Formula, Symmetry, System, Theory, Remark, Average electron effective mass [m_e]
Sr2CPNIBr, Pm, on the lattice of Ba2CPNIBr, vdW-DF-C09, -, 0.54
In3Ga5P5As3, Pmm2, -, MVS, -, 0.31
Cs4Sn2Cl4IBr3, Amm2, -, HSE06, -, 0.28
Rb4BeAsP, R3m, -, rSCAN, -, 0.30
Ag2ZnSiS4, Pc, -, PBEsol, -, 0.19
K2Se5, C2/m, at 1 GPa, HSE06, -, 0.44
BaHfPb2O6, P4mm, -, PBEsol, -, 0.21
Mg2YPO6, R3, -, LDA, -, 1.22
AlTaN2O, P4mm, at 10 GPa, HLE17, doubtful, 0.41
HgAl2Po4, I-4, -, PBEsol, doubtful: the gap is so narrow that the bands may be inverted, 0.02
CuInC4N4, P-43m, -, LDA, -, 2.15
PbNb6O16, Amm2, -, r²SCAN, -, 0.62
CH4N2S, P21212, at 0.5 GPa, rVV10, -, 1.17
tetragonal SiS2, I-42d, at 1.5 GPa, PBEsol, -, 0.45
Ca2BiInS5, Cmc21, -, r²SCAN, -, 0.31
Zn8SeTe7, Pmm2, -, r²SCAN, -, 0.13
In3Al3As4Sb2, Cm, -, r²SCAN, -, 0.07
C12H10Cl2HgN2O4, P-1, at 1 GPa, r²SCAN+D3(BJ), -, 4.41
BaAgAlF6, P312, -, TPSS, -, 0.63
KBa2O6Br, Fm-3m, -, LDA, -, 0.57
Cd3GeO4, P1, -, PBEsol, -, 0.31
ScAg3As2O8, C2/m, +0.8% biaxial strain in the (100) plane, PBEsol, -, 0.36
In3Y4BN8, P3m1, at 2.5 GPa, LAK, -, 0.15
AgCd2GaS4, Pmn21, -1.5% biaxial strain in the (001) plane, PBEsol, -, 0.13
C6H4ClNO, P21, -, HSE06+D3(BJ), doubtful: the cell isn't fully relaxed, 4.14
C6H4F4Br2As2, P-1, -, r²SCAN+D3(BJ), -, 2.16
Mg3ZnSeS2Te, C2, -, r²SCAN, -, 0.24
Pb4AtI7, Cm, -, HSE12, -, 0.32
HfRe2S3Se2Te, Cm, -2.4% biaxial strain in the (001) plane, LAK, -, 1.43
MgCd2SSe2, Cmc21, -, r²SCAN, -, 0.17
C28H12F4N4O2S2, P-1, at 4 GPa, PBEsol+D3, doubtful, 1.38
LiH3O2, C2/m, +1.5% biaxial strain in the (001) plane, r²SCAN+D3(BJ), -, 0.55